r²SCAN run on CaF2 (calcium difluoride) (Fm-3m), C1 (fluorite) crystal structure finished: Bader charge of Ca (on the site beside 8 F) = 1.69 e, Bader charge of F (on the site beside 4 Ca and 6 F) = -0.85 e
r2SCAN+rVV10 run on one Ca atom on free-standing monolayer 1H-MoS2 with a vacancy of one Mo and all its six S neighbours, where it lands finished: Bader charge of Ca = 1.47 e, Hirshfeld moment of Ca = 0.04 μB, net spin moment = 2 μB, shortest Ca-Mo distance = 3.35 Å